Formula; Case; Method; Remark; Result
interstitial O atom close to the interface between SiO2 and 4H-SiC(11-20); 7.4 Å into the 4H-SiC from interface 2, bonded to 1 C + 2 Si at charge +2, bonded to 4 Si at charge -2, Fermi level at the VBM of 4H-SiC, against O2 molecules; r²SCAN; "one site in one model; its depth differs with its charge; not checked against measurements"; defect formation energy in charge state -2 5.16 eV
near-interfacial V_O in an amorphous Al2O3/SiO2 bilayer, both layers amorphous; a-SiO2 side, 4.7 Å from interface 1, site with 2 Si nearest neighbors, Fermi level at the valence band maximum of a-Al2O3, O2 molecule reference; HISS; "one site in one model; its rebonding leaves an atom further out short of a bond; not checked against measurements"; defect formation energy in charge state +2 -0.07 eV
F_O defect in amorphous InGaZnO4; O site, pre-defect bonds to In of 2.05/2.06/2.12 Å, EF = EC, vs. ½F2 and ½O2; DD-PBE0; "a learned potential made the glass; not checked against measurements; one site in one model"; formation energy in charge state +1 -0.52 eV
Al(CH3)2 adsorbed on Al/Ru-terminated RuAl(110); -; r2SCAN+rVV10//rev-vdW-DF2; "the same calculation in rev-vdW-DF2 missed its lab check; some starts fell apart, so it may be short-lived; the slab's lower magnetic state isn't used"; formation energy with Al(s), CH4(g) and H2(g) as reference states -0.57 eV
interstitial Cl in amorphous Ga-Zn oxide (Ga:Zn = 2:1); at a site where it rests at charge -1 as a chloride ion, with Cl bonded to Ga at 2.21 Å, Fermi level at the conduction band minimum, against ½Cl2; HSE06 (relaxed in HSE06); "a learned potential made the glass; not checked against measurements; one site in one model"; formation energy in charge state -1 -1.86 eV
interstitial O in amorphous In-Ga-Zn oxide (In:Ga:Zn = 1:1:2); at a site where it rests at charge 0 as a peroxide ion, with O bonded to Ga at 1.93 Å, Zn at 2.04 Å, and O bonded to Ga at 1.89 Å, Zn at 1.97 Å, Fermi level at the conduction band minimum, against ½O2; DD-PBE0; "a learned potential made the glass; not checked against measurements, and a related check on crystals missed; a single hole may be bound too weakly; one site in one model"; formation energy in charge state -1 -0.47 eV
interstitial O near the interface of amorphous HfO2 on amorphous SiO2; 4.0 Å into the amorphous SiO2 from interface 1, bonded to 2 O at charge +2, bonded to 3 Hf at charge -2, Fermi level at the VBM of amorphous HfO2, against O2 molecules; HSE; "one site in one model; its depth differs with its charge; not checked against measurements"; "defect formation energy in charge state +2 -0.47 eV; defect formation energy in charge state +1 0.35 eV"
near-interfacial C_i defect in an a-HfO2/a-In3GaZn2O8 stack; 0.9 Å into the amorphous In3GaZn2O8 from interface 2, bonded to 3 O at charge +4, bonded to 1 In + 2 O at charge +2, Fermi level at the VBM of amorphous In3GaZn2O8, against graphite; HISS; "one site in one model; includes a wider rearrangement of the stack; not converged with the cell's size; not checked against measurements"; defect formation energy in charge state +3 -5.65 eV
CHCF2 adsorbed on Ir(100); -; optB88-vdW//rev-vdW-DF2; the same calculation in rev-vdW-DF2 missed its lab check; reaction energy to form it from the gases CH4, HF and H2 2.49 eV
O vacancy in amorphous In-Ga-Sn-Zn oxide (In:Ga:Sn:Zn = 2:1:1:2); averaged across sites, EF at the CBM, relative to half the O2 energy; HISS; "a learned potential made the glass; not checked against measurements; some of its traps are shallow in r2SCAN, and may ionise in a larger cell"; formation energy in charge state 0 3.92 eV
Hf(cyclo[C(CH2)CHCHCHCH])(MeCp) adsorbed on Hf/N-terminated HfN(100); -; r2SCAN+rVV10//rev-vdW-DF2; "the same calculation in rev-vdW-DF2 missed its lab check; an adsorbate's ring lies on the surface, and has nearly left its metal"; formation energy with Hf(s), CH4(g) and H2(g) as reference states 10.39 eV
Al(CH3)2_ad on the NiAl(110) facet terminated by both Al and Ni and already bearing CH3 at a surface density of 5.3 nm⁻²; 0.94 nm² of surface per periodic cell; r2SCAN+rVV10//rev-vdW-DF2; the same calculation in rev-vdW-DF2 missed its lab check on clean surfaces; "formation energy with Al(s), CH4(g) and H2(g) as reference states 0.10 eV; ΔE_ads relative to the clean surface (positive = weaker adsorption) -0.08 eV"
interstitial Ag near the interface of amorphous Al2O3 on amorphous InGaZn4O7; 0.1 Å into the amorphous InGaZn4O7 from interface 1, bonded to 4 O at charge +3, bonded to 4 O + 1 Zn at charge +1, Fermi level at the VBM of amorphous InGaZn4O7, against fcc Ag; HSE; "one site in one model; not converged with the cell's size; its depth differs with its charge; a hybrid's energy for a metal is a doubtful reference; not checked against measurements"; "defect formation energy in charge state +3 -1.76 eV; defect formation energy in charge state +2 -1.22 eV"
As vacancy in the interfacial region of pseudomorphic Al0.25Ga0.75As on GaAs(001); 9.2 Å into the GaAs from interface 1, at a site bonded to 4 Ga, Fermi level at the VBM of GaAs, against grey As; r²SCAN; "one site in one model; not checked against measurements"; "defect formation energy in charge state +3 3.81 eV; defect formation energy in charge state +2 3.65 eV; defect formation energy in charge state +1 3.25 eV; defect formation energy in charge state 0 3.74 eV; defect formation energy in charge state -1 4.15 eV"
interstitial H near the Si(001)/SiO2 interface; distance 0.4 Å into a-SiO2 from interface 1, bonding: 1 O (charge +1), 1 Si (charge -1), EF = VBM of Si, referenced to H2 molecules; HSE; "one site in one model; not checked against measurements"; "defect formation energy in charge state +1 0.57 eV; defect formation energy in charge state -1 2.24 eV"
SiH3SiHSiH3(ads) on (Co,Si)-terminated CoSi(100) (Si precoverage = 13.7 atoms/nm²); 1.17 nm² of surface per periodic cell; optB88-vdW//rev-vdW-DF2; the same calculation in rev-vdW-DF2 missed its lab check on clean surfaces; "formation energy ΔEf with respect to gaseous SiH4 and H2 -1.08 eV; ΔE_ads relative to the clean surface (positive = weaker adsorption) 1.98 eV"